ε-Fe<sub>3</sub>Ge, (0001) surface, film thickness 6.2 Å | DFT (LDA) | work function 5.0 eV
alpha-MoGe<sub>2</sub>, (001) surface, film thickness 4.3 Å | rev-vdW-DF2 | work function 4.2 eV